## vacuum-separated ZrO$_{2}$ (001) slab containing 6 cation planes and constructed from the non-centrosymmetric orthorhombic structure (space group Pca2_1), polar axis [001], 1×2 slab with 2 OH⁻ added to the positively poled face and 2 H⁺ to the negatively poled face, 2 Zr replaced by Dy and 1 O removed per 53 Å² cell, Dy in the outermost cation layer of the positively poled face
one-shot HSE06 on r²SCAN+rVV10 orbitals and geometries results
remark: not checked against measurements; includes a lasting rearrangement of the host; sensitive to the arrangement of H; the k-mesh can miss a band edge; 4f levels left out
ionization potential E$_{vac}$ − E$_{VBM}$ at the positively polarized surface: 7.45 eV
ionisation potential at the negatively polarised face: 6.28 eV
electron affinity E$_{vac}$ − E$_{C}$ on the side with positive bound polarization charge: 2.47 eV
E$_{vac}$ − E$_{CBM}$ at the negative polar face: 1.31 eV
calculated bandgap (counting any surface states): 4.98 eV